Calculated properties

scalar-relativistic LDA run on free pair of neutral nitrogen and argon atoms, lowest electronic state found, relative to the separate atoms (remark: not checked against measurements) finished: E_int at R = 1.4 Å = 3.818 eV, E_int at R = 1.5 Å = 2.851 eV, E_int at R = 1.6 Å = 2.324 eV, E_int at R = 1.8 Å = 1.958 eV, E_int at R = 2 Å = 1.021 eV, E_int at R = 2.2 Å = 0.418 eV
LAK on r2SCAN geometries run on amorphous In-Ga-Zn oxide (In:Ga:Zn = 3:1:1), In atom (bonded to 6 O at 2.16 to 2.35 Å), defect-free, quenched sample 2 (remark: such values missed their lab check, which had only other elements; a learned potential made the glass; the sign means little, as η is near 1) finished: ¹¹⁵In quadrupolar coupling constant C_Q = -173 MHz
r2SCAN run on beta-Si3N4 (P63/m), Nb substituting for Si, net spin 2 μB at charge -1 and 1 μB at charge -2 (remark: this method missed its lab check) finished: (2-/-) CTL above the VBM = 4.47 eV, (2-/-) CTL below the CBM = 0.51 eV
DD-RSH-CAM run on GaInZnO4 (R3m), Gd substituting for Ga (remark: this charge state isn't settled) finished: shortest Gd–O bond length, q = +2 = 2.06 Å, displacement of Gd from the lattice site in charge state +2 = 0.55 Å, shortest Gd–O bond length, q = +1 = 2.13 Å, displacement of Gd from the lattice site in charge state +1 = 0.06 Å, shortest Gd–O bond length, q = 0 = 2.14 Å, displacement of Gd from the lattice site in charge state 0 = 0.04 Å
scalar-relativistic Hartree-Fock run on free pair of neutral beryllium and copper atoms, lowest electronic state found, relative to the separate atoms (remark: not checked against measurements) finished: E_int at R = 1.4 Å = 4.105 eV, E_int at R = 1.5 Å = 2.712 eV, E_int at R = 1.6 Å = 1.720 eV, E_int at R = 1.8 Å = 0.530 eV
LDA run on wurtzite Al0.75Sc0.25N with Y on 8.33% of the cation sites, (0001) film at +3% biaxial strain, one quasi-random Al32Sc12Y4N48 cell, uniform polarization reversal through the layered hexagonal structure finished: switched charge density along c divided by two (Ps) = 82.6 μC/cm²
rev-vdW-DF2 run on CH3C(CH)O on Si-terminated CoSi2(111) (remark: this method missed its lab check) finished: ΔE_form with CH4, H2O and H2 gases as the energy reference = 2.21 eV
ωB97X-D3(BJ) run on gaseous GaF3(NCMe), name: (acetonitrile)trifluorogallium finished: center-to-ligand Ga-F separation = 1.756 Å, Ga–N interatomic distance = 2.057 Å, ∠F–Ga–F = 117 °, smallest ∠(F–Ga–N) = 100 °, maximum F-Ga-N angle = 101 °
PBEsol run on polar orthorhombic (Pca21) ZrO2 with Y on 12.5% of the cation sites and F on 6.25% of the anion sites, stress-free, one quasi-random Zr28Y4O60F4 cell, uniform polarization reversal with the polar and spacer layers swapping roles (remark: not checked against measurements) finished: activation barrier for ferroelectric switching = 78.1 meV per formula unit, ΔE between final and initial polarization states, E_final − E_initial, with dopants kept on their original sites = 65.7 meV per formula unit, switched charge density along c divided by two (Ps) = 49.0 μC/cm²
RPBE//r2SCAN+rVV10 run on Mo(110), with half a layer of O in threefold hollows (2×1), after adsorbing 7.2 Cl per nm², reaction 1/2 Cl2(g) → Cl(surface), 1.12 nm² cell (remark: r2SCAN+rVV10 missed its lab check; a rebuilt layer, which a real surface needn't reach) finished: average reaction energy from zero to this coverage = -1.27 eV, avg. reaction energy, initial coverage 3.6 nm⁻², final coverage as stated = -0.64 eV
r2SCAN run on the Ir vacancy on Si-terminated MnP-type IrSi(011), ideal cut, lowest-energy termination (remark: not checked against measurements; the perfect crystal would probably distort at 0 K; the crystal distorts easily, so it may depend on the cell; may not be converged with the cell's size) finished: effective formation energy at 300 °C relative to the stoichiometric bulk crystal = 1.63 eV
CCSD(T)//PBE0-D3(BJ) run on gas-phase reaction Ru(CO)4(OH2) → Ru(CO)3(OH2) + CO finished: BDE at 298 K = 90.7 kJ/mol
PBE0-D3(BJ)/SMD//B3LYP-D4 run on aqueous-phase H2O2 oxidation of the SiH2(OH)-SiH2F cluster model of Si at its Si-Si bond, 3 further explicit waters, etchant at 1 mol/L, multistep oxidation (remark: this method missed its lab check; in ωB97M-V/SMD it lies below a neighboring minimum, so is no barrier from that side) finished: ΔG at 25 °C from the separated reactants to the first transition state (Si–O bond formation with hydrogen transfer) = 25.0 kJ/mol
r2SCAN run on 2H-AlN, Nb substituting for Al (remark: the spin is unsure) finished: on-site magnetic moment of Nb in the -1 charge state, integrated over the PAW sphere = 1.64 Bohr magnetons
HISS run on O-site F dopant in amorphous InGaZnO (In/Ga/Zn = 2/1/3), at an O site originally bonded to Zn at 1.94 Å, Zn at 1.97 Å, In at 2.12 Å, In at 2.27 Å (remark: a learned potential made the glass; not checked against measurements; one site in one model; the ion has left its site, so it's more like an interstitial near a neutral vacancy) finished: (-/+) CTL below the CBM = -0.24 eV
optB88-vdW//rev-vdW-DF2 run on CH3NH_ads → CH2NH_ads + H_ads on silicon-terminated tetragonal MoSi2(112) (remark: not checked against measurements) finished: reaction energy with each species adsorbed separately = 0.27 eV
r2SCAN run on wurtzite-structure AlN with an overall cation-site B fraction of 16.7% and the dopants placed only in every other basal plane, stress-free, Al40B8N48 cell finished: piezoelectrically stiffened longitudinal sound velocity along the c axis = 11.55 km s⁻¹
RPBE run on Ag (Fm-3m), vacancy of Ag, in the lowest form on its migration path (remark: the same calculation in PBEsol missed its lab check) finished: defect relaxation volume = -4.8 Å³
r2SCAN+rVV10 run on a-SiO2 (4.1 OH/nm²), reaction [C7H17NO2Si]H* + MoCl5 → [C7H17NO2Si]MoCl4* + HCl at a full inhibitor layer of (3-aminopropyl)triethoxysilane (bound by APTES + H* → SiC7H18NO2* + C2H6O; 1.4 per nm²), 1.45 nm² cell (remark: an unconfirmed saddle; one patch of a glass that a learned potential made; the slab has a lower form) finished: reacting H-Cl distance at the transition state = 1.39 Å, reacting Mo-N distance at the transition state = 1.99 Å, reacting N-H distance at the transition state = 1.59 Å, reacting Mo-Cl distance at the transition state = 2.85 Å
r2SCAN run on MgO (Fm-3m), B on Mg's site next to F on O's site, in its lowest form at each charge (remark: the supercell may bias an open shell's anisotropy; not checked against measurements) finished: lowest diagonal component of the elastic dipole tensor in its principal axes, for charge state +1 and a Fermi level at the valence band edge (positive if it swells the crystal) = -0.7 eV, median eigenvalue of Pij for q = +1 and EF = Ev (positive = lattice expansion) = 0.9 eV, largest principal elastic dipole component, q = +1, Fermi level referenced to and set at the VBM (positive sign for lattice dilation) = 9.0 eV
transition-state theory with Eckart tunneling on PBE0-D3(BJ)//ωB97X-D3(BJ) run on the gas-phase ligand exchange SiCl(CH3)3 + AlH3 → SiHCl(CH3)2 + AlH2(CH3) (remark: not checked against measurements) finished: log₁₀[k∞(100 °C)/(cm³ molec⁻¹ s⁻¹)] = -25.5, log₁₀[k∞(200 °C)/(cm³ molec⁻¹ s⁻¹)] = -23.0, log₁₀[k∞(300 °C)/(cm³ molec⁻¹ s⁻¹)] = -21.4, log₁₀[k∞(400 °C)/(cm³ molec⁻¹ s⁻¹)] = -20.3
binary-encounter-Bethe (BEB) theory on Hartree-Fock orbitals with an ωB97M-V threshold run on gaseous Ph, name: phenyl radical (remark: not checked against measurements) finished: electron-impact TICS at 70 eV = 12.2 Å², electron-impact TICS at 100 eV = 11.9 Å², electron-impact TICS at 200 eV = 9.44 Å², electron-impact TICS at 500 eV = 5.54 Å², electron-impact TICS at 1000 eV = 3.36 Å²
PBEsol + Landauer transport run on Al solute at the fcc Ir Σ3 (112)[1-10] STGB, substituting for Ir, 2.76 solute atoms per nm² (remark: the same calculation in r2SCAN missed its lab check on pure metals' clean boundaries; may not be converged) finished: solute contribution to the specific grain boundary resistance = 0.144 fΩ m², RA = 0.707 fΩ m², mean reflection coefficient for electrons = 58.7 %, Landauer–Büttiker conductance per unit area = 0.8307 ×10¹⁵ S/m²
harmonic transition-state theory on RPBE//rev-vdW-DF2 run on the reaction cyclo[C(CH3)(SiH)CHCHCHCH]* → (MeCp)* + SiH* on Si-terminated PtSi(011) (axes b < a < c) finished: log10 k_fwd (s⁻¹) at 200 °C = 8.9, log10 k_fwd (s⁻¹) at 300 °C = 9.8, log10 k_fwd (s⁻¹) at 400 °C = 10.3, log₁₀(k_−1/s⁻¹), reverse step, per site with θ = 1 for each reacting adsorbate, T = 300 °C = 8.2
optB88-vdW//rev-vdW-DF2 run on cyclo[CH(CH3)CH2CH2CH2CH2](ads) on Rh(211) (remark: the same calculation in rev-vdW-DF2 missed its lab check on binding energies) finished: adsorption free energy in the harmonic approximation at 200 °C and 10 Pa = 0.26 eV, adsorption free energy in the harmonic approximation at 300 °C and 10 Pa = 0.52 eV, adsorption free energy in the harmonic approximation at 400 °C and 10 Pa = 0.77 eV
PBE0-D3(BJ) run on the gas-phase reaction AlMe3(NH3) → AlMe3 + NH3 finished: Al-N bond distance to the departing ligand in the reactant complex = 2.078 Å, summed Wiberg-Mayer bond order to the departing ligand = 0.39, compliance-based force constant of the bond that breaks = 97 N/m, net charge on the dissociating ligand in the undissociated reactant from Bader analysis = 0.02 e, electronic dissociation energy to frozen fragments = 125 kJ/mol
scalar-relativistic MP2 run on an isolated pair of neutral P and Ni atoms, lowest electronic state found, relative to the separate atoms (remark: not checked against measurements) finished: E_int at R = 0.2 Å = 8010.6 eV, E_int at R = 0.25 Å = 5048.1 eV, E_int at R = 0.3 Å = 3295.9 eV, E_int at R = 0.35 Å = 2231.6 eV, E_int at R = 0.4 Å = 1549.9 eV, E_int at R = 0.45 Å = 1106.1 eV
ωB97M-V//ωB97X-D3(BJ) run on the gas-phase ion-pair formation e⁻ + Mg(NH2)(NEtMe) → Mg(NH2)⁻ + NEtMe⁺ (rearranged) + e⁻ (remark: not checked against measurements) finished: Eth (thermochemical, 0 K) = 7.13 eV
optB88-vdW//rev-vdW-DF2 run on surface reaction Al(CH3)3Br_ads → Al(CH3)3_ads + Br_ads on Al3Sc(111), Al/Sc termination (remark: this method puts whole depositions too far uphill; an adsorbate has partly split) finished: reaction energy with each species adsorbed separately = -0.35 eV
LC-ωPBE-D3(BJ)/SMD//B3LYP-D4 run on Ge(GeH3)2F-GeH3 + H2O2 reaction in water (Ge–Ge bond oxidation, Ge cluster model), 3 further explicit waters, etchant at 1 mol/L, multistep oxidation (remark: this method missed its lab check) finished: Gibbs free energy of association of the separated reactants into the reactant complex at 25 °C = 29.6 kJ/mol, free energy of the adduct intermediate relative to the isolated reactants at 25 °C = 77.6 kJ/mol, TS2 free energy at 25 °C referenced to infinitely separated reactants (Ge-O bond making, Ge-Ge and O-O bond breaking) = 155.9 kJ/mol, G(product complex) − G(separated reactants) at 25 °C = -345.7 kJ/mol
LAK + Boltzmann transport with a constant relaxation time run on Bi3PbIn4 (I4/mcm), r2SCAN structure (remark: the same calculation in r2SCAN missed its lab check on Hall coefficients for a constant mean free path; without dispersion, so weakly bound layers or chains may lie too far apart; so anisotropic that a polycrystal's value can lie far from the mean) finished: ordinary Hall coefficient R0 at 295 K in a weak field parallel to a (negative for electron-like carriers) = 13.4 ×10⁻¹⁰ m³/C, ordinary weak-field Hall coefficient at 295 K with the field along the c axis (negative for electron-like carriers) = 6.14 ×10⁻¹⁰ m³/C, ordinary Hall effect (OHE) coefficient averaged over orientations at 295 K (weak field, negative for electrons) = 11.0 ×10⁻¹⁰ m³/C
PBEsol run on perovskite-phase SrGeO3, stress-free, space group I4/mcm, pseudocubic axes a ≤ b ≤ c, single domain at 0 K and fixed strain (remark: its symmetry isn't settled; the gap is narrow, which makes responses unsure) finished: Tr(ε_static)/3 = 22.5, static κ along the a axis = 22.0, static dielectric constant along b = 22.0, static permittivity parallel to the c axis = 23.4